amorphous InGaZnO_x (In/Ga/Zn molar ratio 1/3/2), no defects, quench #2; r2SCAN ΔSCF (remark: such values missed their lab check; a learned potential made the glass); shift in the average binding-energy separation (O 1s minus In 3d) with respect to crystalline In$_{2}$O$_{3}$ 0.26 eV; shift in the mean binding-energy separation (O 1s minus Ga 2p) with respect to crystalline β-Ga$_{2}$O$_{3}$ -0.17 eV; shift in the average binding-energy separation (O 1s minus Zn 2p) with respect to crystalline ZnO -0.31 eV
amorphous InGaZnO_x (In/Ga/Zn molar ratio 10/1/1), no defects, quench #2; LAK ΔSCF on r2SCAN geometries (remark: such values missed their lab check; a learned potential made the glass); shift in the average binding-energy separation (O 1s minus In 3d) with respect to crystalline In$_{2}$O$_{3}$ -0.14 eV; shift in the mean binding-energy separation (O 1s minus Ga 2p) with respect to crystalline β-Ga$_{2}$O$_{3}$ -0.52 eV; shift in the average binding-energy separation (O 1s minus Zn 2p) with respect to crystalline ZnO -0.64 eV
InGaZnO$_{4}$ (amorphous, quench rate = 270 K/ps), no defects, quench #7; LAK ΔSCF on r2SCAN geometries (remark: such values missed their lab check; a learned potential made the glass); shift in the average binding-energy separation (O 1s minus In 3d) with respect to crystalline In$_{2}$O$_{3}$ 0.04 eV; shift in the mean binding-energy separation (O 1s minus Ga 2p) with respect to crystalline β-Ga$_{2}$O$_{3}$ -0.22 eV; shift in the average binding-energy separation (O 1s minus Zn 2p) with respect to crystalline ZnO -0.32 eV
amorphous In-Zn mixed oxide with a molar In-to-Zn ratio of 1:1, in the absence of defects; HSE06 ΔSCF on r2SCAN geometries (remark: such values missed their lab check; a learned potential made the glass); change in the mean binding-energy difference O 1s less In 3d (relative to crystalline In2O3, mean over 4 quenched samples) -0.09 eV; change in the mean binding-energy difference O 1s less In 3d (relative to crystalline In2O3, lowest of 4 quenched samples) -0.16 eV; change in the mean binding-energy difference O 1s less In 3d (relative to crystalline In2O3, highest of 4 quenched samples) -0.01 eV; run-to-run scatter (1σ, 4 melt-quench runs) of the change in average ΔE$_{B}$(O 1s − In 3d) 0.08 eV; change in the mean binding-energy difference O 1s less Zn 2p (relative to crystalline ZnO, mean over 4 quenched samples) -0.49 eV; change in the mean binding-energy difference O 1s less Zn 2p (relative to crystalline ZnO, lowest of 4 quenched samples) -0.55 eV
amorphous In-Ga oxide (In:Ga = 1:2), defect-free, quenched sample 2; LAK ΔSCF on r2SCAN geometries (remark: such values missed their lab check; a learned potential made the glass); shift in the average binding-energy separation (O 1s minus In 3d) with respect to crystalline In$_{2}$O$_{3}$ 0.21 eV; shift in the mean binding-energy separation (O 1s minus Ga 2p) with respect to crystalline β-Ga$_{2}$O$_{3}$ -0.26 eV
amorphous In-Ga-Zn oxide (In:Ga:Zn = 1:2:1), defect-free, quenched sample 3; r2SCAN ΔSCF (remark: such values missed their lab check; a learned potential made the glass); shift in the average binding-energy separation (O 1s minus In 3d) with respect to crystalline In$_{2}$O$_{3}$ 0.20 eV; shift in the mean binding-energy separation (O 1s minus Ga 2p) with respect to crystalline β-Ga$_{2}$O$_{3}$ -0.27 eV; shift in the average binding-energy separation (O 1s minus Zn 2p) with respect to crystalline ZnO -0.18 eV
amorphous In-Ga mixed oxide with a molar In-to-Ga ratio of 3:1, in the absence of defects; r2SCAN ΔSCF (remark: such values missed their lab check; a learned potential made the glass); change in the mean binding-energy difference O 1s less In 3d (relative to crystalline In2O3, highest of 4 quenched samples) 0.00 eV; run-to-run scatter (1σ, 4 melt-quench runs) of the change in average ΔE$_{B}$(O 1s − In 3d) 0.04 eV
amorphous In-Ga-Zn oxide (In:Ga:Zn = 4:1:1), defect-free, quenched sample 2; HSE06 ΔSCF on r2SCAN geometries (remark: such values missed their lab check; a learned potential made the glass); shift in the average binding-energy separation (O 1s minus In 3d) with respect to crystalline In$_{2}$O$_{3}$ 0.12 eV; shift in the mean binding-energy separation (O 1s minus Ga 2p) with respect to crystalline β-Ga$_{2}$O$_{3}$ -0.31 eV; shift in the average binding-energy separation (O 1s minus Zn 2p) with respect to crystalline ZnO -0.44 eV
amorphous InGaZnO_x (In/Ga/Zn molar ratio 1/1/2), no defects, quench #1; LAK ΔSCF on r2SCAN geometries (remark: such values missed their lab check; a learned potential made the glass); shift in the average binding-energy separation (O 1s minus In 3d) with respect to crystalline In$_{2}$O$_{3}$ 0.12 eV; shift in the mean binding-energy separation (O 1s minus Ga 2p) with respect to crystalline β-Ga$_{2}$O$_{3}$ -0.20 eV; shift in the average binding-energy separation (O 1s minus Zn 2p) with respect to crystalline ZnO -0.35 eV
amorphous In-Zn mixed oxide with a molar In-to-Zn ratio of 1:3, in the absence of defects; r2SCAN ΔSCF (remark: such values missed their lab check; a learned potential made the glass); change in the mean binding-energy difference O 1s less In 3d (relative to crystalline In2O3, mean over 4 quenched samples) 0.02 eV; change in the mean binding-energy difference O 1s less In 3d (relative to crystalline In2O3, lowest of 4 quenched samples) 0.01 eV; change in the mean binding-energy difference O 1s less In 3d (relative to crystalline In2O3, highest of 4 quenched samples) 0.03 eV; run-to-run scatter (1σ, 4 melt-quench runs) of the change in average ΔE$_{B}$(O 1s − In 3d) 0.01 eV; change in the mean binding-energy difference O 1s less Zn 2p (relative to crystalline ZnO, mean over 4 quenched samples) -0.50 eV; change in the mean binding-energy difference O 1s less Zn 2p (relative to crystalline ZnO, lowest of 4 quenched samples) -0.57 eV
amorphous In-Ga-Zn oxide (In:Ga:Zn = 3:1:1), defect-free, quenched sample 3; HSE06 ΔSCF on r2SCAN geometries (remark: such values missed their lab check; a learned potential made the glass); shift in the average binding-energy separation (O 1s minus In 3d) with respect to crystalline In$_{2}$O$_{3}$ 0.02 eV; shift in the mean binding-energy separation (O 1s minus Ga 2p) with respect to crystalline β-Ga$_{2}$O$_{3}$ -0.41 eV; shift in the average binding-energy separation (O 1s minus Zn 2p) with respect to crystalline ZnO -0.41 eV
amorphous InGaZnO_x (In/Ga/Zn molar ratio 3/1/2), no defects, quench #1; LAK ΔSCF on r2SCAN geometries (remark: such values missed their lab check; a learned potential made the glass); shift in the average binding-energy separation (O 1s minus In 3d) with respect to crystalline In$_{2}$O$_{3}$ -0.05 eV; shift in the mean binding-energy separation (O 1s minus Ga 2p) with respect to crystalline β-Ga$_{2}$O$_{3}$ -0.44 eV; shift in the average binding-energy separation (O 1s minus Zn 2p) with respect to crystalline ZnO -0.45 eV